Calculated properties

## Ti2Nb2MoNi (P4mm, no. 99), (110) in-plane biaxial strain of +3%, no out-of-plane cell relaxation
DFT-r2SCAN results
mean distance to the nearest neighbour: 2.713 Å
shortest distance from Nb to its first shell of neighbours: 2.707 Å
longest distance from Nb to its first shell of neighbours: 3.483 Å

## HgGeBi2 (I-42d, no. 122), [110] axis strained by +1.6%, remaining dimensions unchanged
DFT-r2SCAN results
mean distance to the nearest neighbour: 2.814 Å
shortest distance from Ge to its first shell of neighbours: 2.781 Å
longest distance from Ge to its first shell of neighbours: 2.787 Å

## BaCaRh4In2 (P2/m), +3.6% biaxial strain in the (001) plane, other dimensions held
DFT-r2SCAN results
mean distance to the nearest neighbour: 2.740 Å
shortest distance from In to its first shell of neighbours: 2.711 Å
longest distance from In to its first shell of neighbours: 2.756 Å

## MgZn3O4 (Pmc21), +4.5% shear strain between [010] and [001]
DFT-r2SCAN results
mean distance to the nearest neighbour: 1.969 Å
shortest distance from O to its first shell of neighbours: 1.955 Å
longest distance from O to its first shell of neighbours: 1.990 Å

## AuSnBi (I4mm, no. 107), lattice fixed to that of AgSnBi
r2SCAN+rVV10 results
mean distance to the nearest neighbour: 3.005 Å

## K2LiAgPbO4 (Cm, no. 8), lattice fixed to that of K2NaLiPbO4
DFT-r2SCAN results
mean distance to the nearest neighbour: 2.179 Å
mean distance from the Ag site to its 4 nearest neighbours: 2.304 Å

## Ti4C5 (I4/m, no. 87), lattice fixed to that of Ti4N5
DFT-r2SCAN results
mean distance to the nearest neighbour: 2.056 Å
mean distance from the C site to its first shell of neighbours: 2.086 Å

## LuS2 (P21/c), on the lattice of GdS2
DFT-PBEsol results
mean distance to the nearest neighbour: 2.551 Å
mean distance from the Lu site to its 9 nearest neighbours: 2.873 Å

## Zr2TaTe6 (C2/m, no. 12), shear strain of +3% between the [100] and [010] directions
r2SCAN+D3(BJ) results
mean distance to the nearest neighbour: 2.841 Å
shortest distance from Zr to its first shell of neighbours: 2.871 Å
longest distance from Zr to its first shell of neighbours: 2.897 Å

## Co2Ni (P-3m1, no. 164), lattice fixed to that of Co2Pt
DFT-PBEsol results
mean distance to the nearest neighbour: 2.537 Å
mean distance from the Ni site to its 12 nearest neighbours: 2.604 Å

## Hf2Te (C2/m, no. 12), (001) in-plane biaxial strain of +3%, no out-of-plane cell relaxation
DFT-r2SCAN results
mean distance to the nearest neighbour: 2.956 Å
shortest distance from Hf to its first shell of neighbours: 2.923 Å
longest distance from Hf to its first shell of neighbours: 3.864 Å

## CdCN2 (R-3m, no. 166), shear strain of +3.6% between the [11-20] and [0001] directions
DFT-HSE06 results
mean distance to the nearest neighbour: 1.515 Å
shortest distance from N to its first shell of neighbours: 1.226 Å
longest distance from N to its first shell of neighbours: 1.226 Å